Computed values

r²SCAN+rVV10 predicts that FrGdCdSe3 (space group #63) has an average QTAIM atomic volume of Fr of 42.4 Å^3, an average QTAIM atomic volume of Gd of 17.6 Å^3, an average QTAIM atomic volume of Cd of 20.1 Å^3 and an average QTAIM atomic volume of Se of 37.6 Å^3.